Calculated properties

Na₂ZnSnO₄ (I4̄2m) by derived from G₀W₀@HSE06 => widening of HSE06's gap by G0W0 1.31 eV
LaNi2NO5 (P1) by r2SCAN+U => volume 12.5 Å³/atom
CoFe3V2O10 (P21/c) by r2SCAN+U => shear modulus 35 GPa, Young's modulus 95 GPa
AlC₃N₅ (Pmmn) by r2SCAN+rVV10 => density 2.49 g/cm³, energy above competing phases 209 meV/atom, cohesive energy 5.83 eV/atom
Mo3Ga2C2 (P-6m2), no spin by r²SCAN => volume 13.0 Å³/atom
In₄As₃P (P4̄3m) by r2SCAN+rVV10 => shear modulus 30 GPa, Young's modulus 77 GPa
Sc₄ZrN₂ (C2/m) by r²SCAN => formation energy -1.23 eV/atom
MnOs2B (R3m) by r²SCAN => volume 12.1 Å³/atom
Ni3Pd13Te2 (P4/mmm) by r2SCAN+DMFT at 600 K with a fixed double counting, paramagnetic => paramagnet's gap by DMFT 0.0 eV, largest instantaneous local moment along one axis by DMFT 1.05 μB, paramagnet's largest lasting local moment along one axis by DMFT 0.84 μB
ScCoSn (P4/nmm) by r²SCAN => volume 19.3 Å³/atom
(001)-oriented tetragonal CoSe surface (P4/nmm) by r2SCAN+rVV10 => surface energy 0.24 J/m2
Fe3Co3Ga2 (Amm2) by r²SCAN => formation energy -0.13 eV/atom
Y₄MnFe₃O₁₂ (P2₁/c) by r²SCAN (remark: not an altermagnet) => spin polarisation of a current along its best direction 0.00 %, largest altermagnetic splitting 0.00 eV, mean altermagnetic splitting 0.000 eV
SrAuGaSe₃ (C2/m) by r²SCAN => net magnetic moment 0.00 μB/atom
InTi2RuO5 (C2/m) by r2SCAN+U => largest atomic moment 0.27 μB, magnetisation 0.00 T, lead of parallel spins over the best other order -37 meV per magnetic atom
MgSe (Fm3̄m) by r²SCAN => shear modulus 10 GPa, Young's modulus 28 GPa
FeMoF₆ (C2/m) by r2SCAN+U (remark: the magnetic order is undecided) => largest atomic moment 4.09 μB, magnetisation 0.06 T, lead of parallel spins over the best other order -58 meV per magnetic atom
(130)-oriented Mo₃B surface (Cmcm) by r²SCAN => work function 4.63 eV
Sr₂In₃N₂ (P2₁/m) by r²SCAN => volume 22.4 Å³/atom
CoFeSc₂AlO₇ (P6₃mc) by r2SCAN+U => shear modulus 74 GPa, Young's modulus 195 GPa
V(AsO₃)(O₂) (Cc) by r2SCAN, of the electrons alone, at long wavelengths => refractive index 1.923, birefringence 0.328
TiPd₃Si₃ (P6₃/mmc) by r²SCAN => formation energy -0.36 eV/atom
Ti₆Ge (C2/m), treated as non-magnetic by r²SCAN => volume 16.6 Å³/atom
ZnPdGa₂Te₅ (P3m1) by r2SCAN+rVV10 => net magnetic moment 0.00 μB/atom